Simulation summary

* rhombohedral CuInSn in R-3m, No. 166, (11-20) slab, 8.9 Å thick film: MS0 density of states N(E) averaged over approximately E_F ± 0.2 eV 0.328 states/eV per atom